Computed values

Compound, Case, Method, Remark, E_ads before reaction (negative = bound) [eV], Reaction energy at infinite separation of both reactants and products [eV], "Reaction energy before product desorption, relative to the separated reactants [eV]", Product desorption energy [eV]
alpha-cristobalite SiO2 (101) surface bearing 4.9 F per square nanometre, "ligand transfer F* + HCOOH → HCOO* + HF, which hands HCOO to a top Si atom (originally bonded to 3 O and 1 F), 1.63 nm^2 surface supercell", ωB97M-V//r²SCAN+rVV10 with a CCSD(T) cluster correction, not checked against measurements, -0.42, 0.50, 0.09, 0.41